Simulation summary

- clean Cu(100), ordered monolayer of the carboxylic acid C9H18O2 (R-COOH → RCOO* + ½ H2, R = octyl), 3.94 molecules per nm², 1 per cell: rev-vdW-DF2 gauche defect count of the molecular tails 0 per cell, average number of bonds formed with the substrate 3 per molecule, mean bonding distance between oxygen in the molecule and copper in the surface 2.06 Å
- (001) face of bare monoclinic WO₃, ordered monolayer of the phosphonic acid C11H25O4P (R-PO(OH)2 → RPO3H* + H*, R = 11-hydroxyundecyl, H* on a surface anion), 1.84 molecules per nm², 1 per cell: rev-vdW-DF2 (remark: protons moved, so the layer isn't quite the equation's product) gauche defect count of the molecular tails 0 per cell, average number of bonds formed with the substrate 1 per molecule, molecule–substrate bond length d(O–W) 2.13 Å
- bare Mo(110), ordered monolayer of the thiol C12H23F3S (R-SH → RS* + ½ H2, R = 12,12,12-trifluorododecyl), 4.09 molecules per nm², 2 per cell: rev-vdW-DF2 gauche defect count of the molecular tails 0 per cell, average number of bonds formed with the substrate 3 per molecule, mean bonding distance between sulfur in the molecule and molybdenum in the surface 2.46 Å
- clean Ru(0001), ordered monolayer of the alcohol C12H26O (R-OH → RO* + ½ H2, R = dodecyl), 5.29 molecules per nm², 1 per cell: rev-vdW-DF2 gauche defect count of the molecular tails 0 per cell, average number of bonds formed with the substrate 3 per molecule, mean bonding distance between oxygen in the molecule and ruthenium in the surface 2.18 Å
- alpha-phase Al₂O₃ with a clean exposed (0001) plane, ordered monolayer of the phosphonic acid C12H24F3O3P (R-PO(OH)2 → RPO3H* + H*, R = 12,12,12-trifluorododecyl, H* on a surface anion), 2.56 molecules per nm², 1 per cell: rev-vdW-DF2 (remark: protons moved, so the layer isn't quite the equation's product; includes a rearrangement of the surface) gauche defect count of the molecular tails 0 per cell, average number of bonds formed with the substrate 3 per molecule, mean bonding distance between oxygen in the molecule and aluminum in the surface 1.82 Å
- clean anatase TiO₂(101) surface, ordered monolayer of the phosphonic acid C4H11O3P (R-PO(OH)2 → RPO3H* + H*, R = butyl, H* on a surface anion), 2.58 molecules per nm², 1 per cell: rev-vdW-DF2 gauche defect count of the molecular tails 0 per cell, average number of bonds formed with the substrate 2 per molecule, mean bonding distance between oxygen in the molecule and titanium in the surface 2.04 Å
- bare wurtzite ZnO(10-10), ordered monolayer of the phosphonic acid C8H19O3P (R-PO(OH)2 → RPO3H* + H*, R = octyl, H* on a surface anion), 2.98 molecules per nm², 1 per cell: rev-vdW-DF2 gauche defect count of the molecular tails 0 per cell, average number of bonds formed with the substrate 2 per molecule, mean bonding distance between oxygen in the molecule and zinc in the surface 1.96 Å
- clean Cu₂O(111) surface, ordered monolayer of the amine C12H27N (R-NH2 → RNH2*, R = dodecyl), 3.23 molecules per nm², 1 per cell: rev-vdW-DF2 (remark: a non-stoichiometric surface may be more stable; includes a rearrangement of the surface) gauche defect count of the molecular tails 0 per cell, average number of bonds formed with the substrate 1 per molecule, molecule–substrate bond length d(N–Cu) 1.94 Å
- clean W(110), ordered monolayer of the alkyne C20H38 (R-C≡CH → RCC* + ½ H2, R = octadecyl), 3.54 molecules per nm², 1 per cell: rev-vdW-DF2 gauche defect count of the molecular tails 0 per cell, average number of bonds formed with the substrate 6 per molecule, mean bonding distance between carbon in the molecule and tungsten in the surface 2.22 Å
- clean Ta(110), ordered monolayer of the carboxylic acid C13H26O2 (R-COOH → RCOO* + ½ H2, R = dodecyl), 3.72 molecules per nm², 2 per cell: rev-vdW-DF2 (remark: a carboxylate has bent over, and binds through its carbon too) gauche defect count of the molecular tails 0 per cell, average number of bonds formed with the substrate 7.5 per molecule, mean bonding distance between oxygen in the molecule and tantalum in the surface 2.18 Å, mean bonding distance between carbon in the molecule and tantalum in the surface 2.54 Å
- clean Au(111), ordered monolayer of the carboxylic acid C9H18O2 (R-COOH → RCOO* + ½ H2, R = octyl), 3.92 molecules per nm², 2 per cell: rev-vdW-DF2 (remark: without the herringbone reconstruction) gauche defect count of the molecular tails 0 per cell, average number of bonds formed with the substrate 2 per molecule, mean bonding distance between oxygen in the molecule and gold in the surface 2.25 Å
- (001) face of bare monoclinic HfO₂, ordered monolayer of the carboxylic acid C13H26O2 (R-COOH → RCOO* + H*, R = dodecyl, H* on a surface anion), 2.53 molecules per nm², 2 per cell: rev-vdW-DF2 (remark: includes a rearrangement of the surface) gauche defect count of the molecular tails 0 per cell, average number of bonds formed with the substrate 2 per molecule, mean bonding distance between oxygen in the molecule and hafnium in the surface 2.17 Å
- clean Ag(111), ordered monolayer of the carboxylic acid C9H18O2 (R-COOH → RCOO* + ½ H2, R = octyl), 4.63 molecules per nm², 1 per cell: rev-vdW-DF2 gauche defect count of the molecular tails 0 per cell, average number of bonds formed with the substrate 3 per molecule, mean bonding distance between oxygen in the molecule and silver in the surface 2.35 Å